Xe (P63/mmc) was studied in r²SCAN+D3(BJ), where its energy relative to the face-centred cubic (fcc) structure equals -0.01 meV atom⁻¹.